Crystal & Space group & Functional & Result \\
\hline
TlTaF8 & Amm2 & DSH & calculated smallest direct gap 6.810 eV; median energy of the optical transitions 15.48 eV \\
Mg$_{2}$Hg$_{3}$Te$_{5}$ & I-4m2 & HSE06 hybrid DFT & calculated smallest direct gap 1.115 eV \\